hybrid DFT (HSE06) predicts that BeZn$_{2}$Hg$_{2}$Te$_{5}$ [P1] has a formation energy of -0.44 eV/atom.
DFT (r2SCAN) predicts that a Hf$_\text{Ca}$ center in CaPtAl [P4/nmm] (substituted fraction x = 1/8) has a density of states within about 0.4 eV of the Fermi level of 0.521 states/eV per atom.
PET-OMAD-S (machine-learned potential) predicts that WInO$_{4}$ [Pmmm] has a volume of 12.2 Å³/atom.
HISS predicts that the (0001) Ag$_{3}$ZnIn$_{3}$ surface [P6$_{3}$/mmc] (4.5 Å slab) has a calculated band gap of 0.00 eV.
MS0 predicts that a thin (100)-oriented layer of KAuBr$_{3}$ (thickness: approx. 11 Å, indexing: ordered cell, substitution: Cl for outermost Br) has an electron affinity of 4.80 eV.
SCAN+rVV10 predicts that the (100) SrSnS$_{2}$F surface [P4/nmm] (5.8 Å slab) has a work function of 4.97 eV.
DFT (LDA) predicts that a Co$_\text{Ru}$ center in OsRuP$_{4}$ [P2/m] (substituted fraction x = 1/8) (remark: doubtful: it includes the strain energy of another functional's geometry) has a substitution energy of 0.56 eV.
DFT-PBEsol predicts that MgAgCu$_{2}$ [I4/mmm] (remark: without LO-TO splitting) has a highest zone-center phonon of 285 cm-1.
DFT (LDA) predicts that a P$_\text{O}$ center in pyrite-type ruthenium(IV) oxide (substituted fraction x = 1/32) (remark: doubtful: it includes the strain energy of another functional's geometry) has a substitution energy of 3.42 eV.
WC gives a La$_\text{Ba}$ center (next to 12 Ba) in Ba$_{3}$Sr [P-6m2] (substituted fraction x = 1/27) a density of states within about 0.4 eV of the Fermi level of 1.470 states/eV per atom.
SevenNet-0 (machine-learned potential) gives MgAg8In2 [C2/m] a volume of 19.0 Å³/atom.
r²SCAN+SOC gives a Se$_\text{Te}^{×}$ center in Pb$_{4}$SSe$_{2}$Te [R3m] (32-atom cell, μ$_{i}$ = μ$_{i}$(pure element)) (remark: doubtful: it includes the strain energy of another functional's geometry) a formation energy of -0.33 eV.
hybrid DFT (HSE06) predicts that the (010) surface of CMoN2Nb3 [Immm, No. 71] (10.9 Å film) has a density of states within about 0.2 eV of the Fermi level of 0.326 states/eV per atom.
DFT-PBEsol predicts that CdZn$_{4}$S$_{2}$Te$_{3}$ [Cm] has an elastic Debye temperature of 241.2 K.
DFT (r2SCAN) gives a Pd$_\text{Al}$ center in B2 nickel monoaluminide [Pm-3m] (substituted fraction x = 1/16) a lattice constant a of 2.867 Å, a mean distance from the doped site to its 8 nearest neighbours of 2.577 Å and a change in volume per atom of 0.674 %.
DFT (r2SCAN) gives the (10-10) Mg$_{3}$Sc$_{3}$Pd$_{2}$Au surface [P-62m] (12.4 Å slab) a work function of 3.50 eV.